DFT results

compound; system; functional; Al kinetic energy perpendicular to the surface at 4.1 fs [eV]; Al kinetic energy perpendicular to the surface at 8.49 fs [eV]; Al kinetic energy perpendicular to the surface at 12.35 fs [eV]; Al kinetic energy perpendicular to the surface at 17.22 fs [eV]; Al kinetic energy perpendicular to the surface at 21.62 fs [eV]; Al kinetic energy perpendicular to the surface at 27.46 fs [eV]
fluorinated α-Al₂O₃(0001) (terminal F 5.1 nm⁻², bridging F 5.1 nm⁻²); recoil ejection of Al from the surface, one trajectory following a 24.94 eV push of Al directly away from the surface along its normal, 5 Al-O and 1 Al-F bonds holding it, 3.24 Å beneath the uppermost atom, 1.37 nm² cell at 0 K; r²SCAN molecular dynamics; 22.55; 19.63; 18.12; 15.64; 13.07; 10.56